| crystal | symmetry | functional | remark | polycrystalline transverse sound velocity [km s⁻¹] | θ_D from the mean sound velocity [K] |
|---|---|---|---|---|---|
| Au1 Cu1 Ga2 Se2 Te2 | C2 | SOGGA | - | 1.781 | 203.7 |
| Al3 Ga1 P3 Sb1 | Amm2 | PBEsol | - | 3.470 | 407.7 |
| zinc manganese phosphide (ZnMnP) | P4/nmm | PBEsol | doubtful: it relaxed to a cell whose proportions differ from the given one's by over 8% | 3.343 | 475.3 |
| scandium indium aluminum nitride (ScIn2AlN4) | C2/m | PBEsol | - | 4.217 | 624.0 |
| MgB2Se2S2 | Cm | PBEsol | - | 2.576 | 322.8 |
| rubidium thallium potassium hydride (Rb2TlKH4) | Cmmm | BEEF-vdW | - | 1.689 | 188.1 |
| Ba1 Li2 Se1 Si1 Te3 | Cm | r²SCAN | - | 1.857 | 197.7 |
| Al3 Ga1 S4 Te2 | Cm | PBEsol | - | 2.369 | 266.7 |